First-principles data

cubic Ag (Fm$\bar{3}$m), Zr_Ag at the (111) CTB, with respect to the same site in the bulk by RPBE on rescaled r²SCAN geometries (VASP) (remark: not checked against measurements) => relative energy of the site with local hexagonal stacking at a distance of 0.0 Å from the middle of the fault 0.023 eV, relative energy of the site with local cubic stacking at a distance of 2.4 Å from the middle of the fault -0.001 eV
cubic C (Fd$\bar{3}$m), zirconium replacing carbon at the intrinsic stacking fault on the (111) plane, 0 charge state, referenced to the corresponding site in the bulk by r²SCAN (VASP) (remark: not checked against measurements; a lower structure may be missing) => relative energy of the site with local hexagonal stacking at a distance of 0.3 Å from the middle of the fault -0.953 eV, relative energy of the site with local hexagonal stacking at a distance of 1.8 Å from the middle of the fault -0.007 eV, relative energy of the site with local cubic stacking at a distance of 2.3 Å from the middle of the fault -0.655 eV, relative energy of the site with local cubic stacking at a distance of 3.9 Å from the middle of the fault 0.273 eV, relative energy of the site with local cubic stacking at a distance of 10.1 Å from the middle of the fault 0.001 eV
Pt (Fm-3m), solute Co on the (111) surface, unreconstructed, with the B step (close-packed, with a triangular microfacet), on the vicinal (332) surface with terraces 12.8 Å wide, one Co per 8.3 Å of step, relative to Co in place of a top-layer Pt atom in the terrace's middle by RPBE on rescaled PBEsol geometries (remark: not checked against measurements) => site energy for substitution of a step-edge Pt atom 0.00 eV, site energy of the solute embedded in the lower terrace in place of a top-layer platinum atom at the step foot -0.01 eV, energy of the adatom site at the step, with the extra Pt atom at its bulk chemical potential 0.45 eV, relative energy of the adatom-on-terrace configuration (additional Pt atom taken at the bulk energy per atom) 0.92 eV
cubic Cu (Fm$\bar{3}$m), germanium impurity atom on the (100) facet, referenced to substitutional Ge on a mid-terrace Cu site in the topmost layer, unreconstructed stepped (9 $\bar{1}$ 1) with 11.4 Å terraces and step edges parallel to [011], one Ge every 7.6 Å along the step direction by RPBE on rescaled PBEsol geometries (remark: not checked against measurements) => site energy for substitution of a step-edge Cu atom -0.15 eV, site energy of the solute embedded in the lower terrace in place of a top-layer copper atom at the step foot 0.15 eV, energy of the adatom site at the step, with the extra Cu atom at its bulk chemical potential 0.04 eV, relative energy of the adatom-on-terrace configuration (additional Cu atom taken at the bulk energy per atom) 0.28 eV